Computed values

Task: estimate the r2SCAN result for Ag3Fe(CN)6 (space group #162).
Answer: distance between the nearest carbon and nitrogen atoms 1.16 Å, distance between the nearest iron and carbon atoms 1.90 Å and distance between the nearest silver and nitrogen atoms 2.03 Å

Task: estimate the r2SCAN result for Ba3O2S (space group P-3m1).
Answer: distance between the nearest barium and oxygen atoms 2.82 Å and distance between the nearest barium and sulfur atoms 3.11 Å

Q: What does r2SCAN+U+rVV10 give for K2CoBr6 (space group R-3m)?
A: The distance between the nearest cobalt and bromine atoms is 2.46 Å and the distance between the nearest potassium and bromine atoms is 3.55 Å.

Q: What does r2SCAN give for Ir2NbSi (space group #63)?
A: The distance between the nearest iridium and silicon atoms is 2.38 Å and the distance between the nearest niobium and silicon atoms is 2.63 Å.

Task: estimate the r2SCAN result for Ac2ClF5 (space group Immm).
Answer: distance between the nearest actinium and fluorine atoms 2.35 Å and distance between the nearest actinium and chlorine atoms 3.29 Å

Q: What does r2SCAN give for Ti4SnC3 (space group #194)?
A: The distance between the nearest titanium and carbon atoms is 2.08 Å and the distance between the nearest titanium and tin atoms is 2.96 Å.

Task: estimate the r2SCAN+rVV10 result for C12H14Cl2N2 (space group #58).
Answer: distance between the nearest carbon and hydrogen atoms 1.08 Å, distance between the nearest carbon and nitrogen atoms 1.35 Å, C–C nearest-neighbor distance 1.38 Å and distance between the nearest hydrogen and chlorine atoms 2.43 Å

Q: What does r2SCAN+rVV10 give for Rb2BeTiSe4 (space group #70)?
A: The distance between the nearest beryllium and selenium atoms is 2.28 Å, the distance between the nearest titanium and selenium atoms is 2.37 Å and the distance between the nearest rubidium and selenium atoms is 3.51 Å.